Simulation summary

Calculations on orthorhombic Ru5CoSi2Ge in #38 with DFT (PBEsol) yield a net magnetic moment of 0.18 μB per atom. Calculations on alpha-Zr2N2S (+1.2% (11-20) biaxial strain) with DFT (PBEsol) yield a hole mass (harmonic mean over directions) of 0.414 m_e, an energy relative to the unstrained cell of 3.246 meV/atom and a mean in-plane stress, positive in tension of 3.160 GPa. Calculations on orthorhombic W3CrO12 in #47 with DFT (PBE) yield a formation energy of -1.89 eV per atom. With DFT (PBE), we obtain for Ca2BiTaO6 in I4/m a lattice constant a of 5.834 Å, a lattice constant c of 8.475 Å, a density of 6.518 g/cm³, a mean distance to the nearest neighbour of 2.126 Å, a shortest distance from O to its first shell of neighbours of 1.977 Å and a longest distance from O to its first shell of neighbours of 2.009 Å. Calculations on rhombohedral MnNiC2O6 in #148 with vdW-DF-cx yield a net magnetic moment of 0.30 μB per atom. With DFT (PBEsol), we obtain for orthorhombic Fe2PtPd in #47 (at the lattice parameters of Fe2PtNi) a density of states within about 0.2 eV of the Fermi level of 0.618 states/eV per atom, a mean Fermi velocity of 4.573 10⁵ m/s, a spin polarisation near the Fermi level of -28.67 % and a largest spin moment on one atom of 2.722 μB. With GLLB-SC, we obtain for orthorhombic BaPb2Zr3O9 in #38 (+3% [100] uniaxial strain) a calculated smallest direct gap of 5.660 eV. With r2SCAN meta-GGA, we obtain for monoclinic ordered Sn0.25Si0.75C in #8 a volume of 11.8 Å³ per atom.